N in place of O in a stack of (010) monoclinic HfO$_{2}$ between (111) Pt electrodes, 1.3 Å from the electrode's outer plane at interface 1, at a site bonded to 2 Hf + 1 Pt, 9.4×10¹³ per cm² by HSE06 (remark: one site in one model; the defect moves or rebonds away from this site; run without spin; not checked against measurements) -> ΔE$_{f}$ at the gate-electrode Fermi level, N$_{2}$ and O$_{2}$ molecules as references 2.74 eV
CCHCHCHCC(a) → CCHCCHCC(a) + H(a) on the Ru(10$\bar{1}$5) facet by r2SCAN+rVV10//rev-vdW-DF2 (remark: not checked against measurements) -> ΔE of reaction with adsorbates at infinite separation 0.41 eV
SiH$_{3}$(a) → SiH$_{2}$(a) + H(a) on the W(110) facet by rev-vdW-DF2 -> breaking Si-H bond distance at the TS 2.19 Å, abs(ν$_{imag}$) at the TS, rigid slab 431 cm-1, Q$_{ads}$^TS (Bader, net) -0.60 e
Br + Kr system (two neutral atoms in free space), lowest electronic state found, relative to the separate atoms by scalar-relativistic PBE0 (remark: not checked against measurements) -> pair potential V(r) at r = 0.3 Å 8092.0 eV, pair potential V(r) at r = 0.35 Å 5469.7 eV, pair potential V(r) at r = 0.4 Å 3804.4 eV, pair potential V(r) at r = 0.45 Å 2717.4 eV, pair potential V(r) at r = 0.5 Å 2012.0 eV, pair potential V(r) at r = 0.6 Å 1121.6 eV
gaseous AlCp, name: (cyclopentadienyl)aluminium by ωB97X-D3(BJ) -> charge on the Al atom from Hirshfeld population analysis (HPA) 0.13 e, sum of Hirshfeld atomic charges over the C5H5 ligand -0.14 e
one Pd atom on free-standing monolayer h-BN with a 21.8° tilt boundary of pentagons and heptagons, with N-N bonds, where it lands from above, in a periodic sheet of 96 atoms by HSE06+rVV10 on r2SCAN+rVV10 geometries (remark: the cell has a second, opposite boundary) -> absolute HOMO level on the vacuum scale, atom side -5.33 eV, ε$_{LUMO}$ relative to E$_{vac}$ on the atom's side -2.28 eV
otherwise clean silicon (001)-(2×1) surface, reaction Cl* + H* → HCl(g) (recombinative desorption) at neighbouring atoms of two dimers in one row (Ge-Cl and Ge-H), 2.36 nm² cell by r2SCAN+rVV10 (remark: not checked against measurements; a state with two lone dangling bonds may have a lower, spin-polarized form) -> ΔE$_{rxn}$ (separated products) 1.86 eV, reaction energy to the adsorbed products, before desorption 1.43 eV, energy cost of desorbing the gaseous product from the surface 0.42 eV
InGaZnO$_{4}$ (amorphous, low density, 5.24 g/cm³), In atom (bonded to 5 O; 3.56 Å from the defect) at an O vacancy holding one H (charge -1; as H on metal; the missing O was bonded to 2 In and 1 Zn; nearest metals In at 1.6 Å, In at 1.8 Å, Zn at 2.2 Å, Zn at 2.6 Å and In at 3.4 Å) by HSE06 on r2SCAN geometries (remark: such values missed their lab check, which had only other elements; a learned potential made the glass; metals trap two of the electrons, and in HSE06 such forms are almost never as stable as charge +1) -> quadrupole coupling constant C_Q of ¹¹⁵In -420 MHz
added Y atom in a-InGaZnO$_{4}$, charge +3, Fermi level at mid-gap, mean over cells' lowest sites by r2SCAN (remark: not checked against measurements; a learned potential made the glass) -> heat of solution relative to bulk Y -8.33 eV, solution energy relative to a free Y atom -12.44 eV
hydroxylated (0001) surface of α-Al$_{2}$O$_{3}$ with a bridging OH density of 15.3 nm⁻², surface O atom (bonded to H and Al, and to Mo of the adsorbate; donating an H bond to O; 0.5 Å above the adsorbate-free surface's top heavy atom) beside intact adsorbed MoF6, coverage 0.73 per nm² by r2SCAN ΔSCF on r2SCAN+rVV10 geometries (remark: its lab check passed, but had no case like this; a bond of the surface opens; less sure, as electrons probably drifted into a level that the hole pulls down) -> E$_{B}$(O 1s) (adsorbate-free surface E$_{vac}$ = 0, calibrated to one experimental line) 536.35 eV, O 1s binding energy shift relative to the substrate peak 2.11 eV, final-state term of ΔE$_{B}$(O 1s) relative to the substrate peak -0.38 eV
CH$_{2}$CH* dissociation into CH$_{2}$* and CH* on the Al/Ni-terminated NiAl(110) surface by RPBE//rev-vdW-DF2 (remark: not checked against measurements) -> ΔE of reaction with adsorbates at infinite separation 0.60 eV
amorphous form of Ga$_{2}$O$_{3}$, O atom (bonded to 3 Ga; 3.98 Å from the defect) at an O vacancy (charge 0; the missing O was bonded to 3 Ga; nearest metals Ga at 1.5 Å, Ga at 1.7 Å, Ga at 2.0 Å, Ga at 2.8 Å and Ga at 3.1 Å) by r2SCAN (remark: such values missed their lab check; a learned potential made the glass) -> C_Q(¹⁷O) 4.57 MHz, quadrupolar asymmetry parameter η$_{Q}$ 0.56